Computed values

An iridium atom occupying a rhodium lattice site in CaNRh [P4₂/mmc, no. 131] (1 in 8) was studied in MACE-MPA-0 (machine-learned potential), where its ΔE_sub equals -0.16 eV.

Within MS-PBEl, a magnesium atom occupying a cadmium lattice site in cadmium diarsenide (CdAs₂) [I4₁22, no. 98] (1 in 8) (remark: doubtful: it includes the strain energy of another functional's geometry) is found to have a ΔE_sub of -0.86 eV.